Simulation summary

Task: estimate the r²SCAN+rVV10 result for LiMg$_{2}$InTe$_{4}$ (#31).
Answer: density 4.26 g/cm^3, E$_{hull}$ (compound itself excluded from the hull) 5 meV/atom and cohesive energy 3.12 eV atom⁻¹

Task: estimate the r²SCAN+rVV10 result for InGa$_{3}$O$_{6}$ (#8).
Answer: density 6.11 g/cm^3, E$_{hull}$ (compound itself excluded from the hull) 102 meV/atom and cohesive energy 4.87 eV atom⁻¹

Q: What does r2SCAN give for Sc$_{17}$RuMo$_{3}$O$_{36}$ (#1)?
A: The density is 4.46 g/cm^3 and the cohesive energy is 6.74 eV atom⁻¹.

Task: estimate the HSE06 result for LiCaCuZrF$_{8}$ (#82).
Answer: density 3.98 g/cm^3 and E$_{hull}$ (compound itself excluded from the hull) 65 meV/atom

Task: estimate the r2SCAN result for K$_{2}$Sc$_{12}$Ge$_{3}$PS$_{11}$ (#40).
Answer: density 3.27 g/cm^3, E$_{hull}$ (compound itself excluded from the hull) 10 meV/atom, cohesive energy 5.22 eV atom⁻¹ and Fermi-level density of states 0.11 per eV per atom

Task: estimate the r2SCAN result for Er$_{3}$Zn$_{4}$Si$_{4}$ (#42).
Answer: density 7.10 g/cm^3, E$_{hull}$ (compound itself excluded from the hull) 61 meV/atom and Fermi-level density of states 0.28 per eV per atom

Task: estimate the r2SCAN result for TaVC$_{2}$ (#166).
Answer: density 10.49 g/cm^3, E$_{hull}$ (compound itself excluded from the hull) 62 meV/atom, cohesive energy 7.52 eV atom⁻¹ and Fermi-level density of states 0.35 per eV per atom

Q: What does r2SCAN give for Ba$_{7}$LaZn$_{4}$W$_{4}$O$_{24}$ (#215)?
A: The density is 7.75 g/cm^3, the E$_{hull}$ (compound itself excluded from the hull) is 34 meV/atom, the cohesive energy is 5.81 eV atom⁻¹ and the Fermi-level density of states is 0.24 per eV per atom.

Q: What does r2SCAN give for AcSb$_{2}$ (#129) (spin polarization neglected)?
A: The density is 7.68 g/cm^3, the cohesive energy is 3.71 eV atom⁻¹ and the Fermi-level density of states is 0.962 per eV per atom.

Task: estimate the PBEsol result for Zr$_{14}$O$_{3}$N$_{13}$ (#6).
Answer: density 7.06 g/cm^3, E$_{hull}$ (compound itself excluded from the hull) 68 meV/atom and Fermi-level density of states 0.18 per eV per atom

Task: estimate the r²SCAN+rVV10 result for AlZr$_{3}$Ge$_{2}$Te$_{3}$ (#25).
Answer: density 7.05 g/cm^3, E$_{hull}$ (compound itself excluded from the hull) 16 meV/atom, cohesive energy 5.02 eV atom⁻¹ and Fermi-level density of states 0.28 per eV per atom

Q: What does r2SCAN give for Nb3B2 (P4/mbm)?
A: The density is 7.86 g/cm^3, the E$_{hull}$ (compound itself excluded from the hull) is -32 meV/atom, the cohesive energy is 7.05 eV atom⁻¹ and the Fermi-level density of states is 0.27 per eV per atom.
Experimentally, it has a density of 7.906 g/cm³ (X-ray density).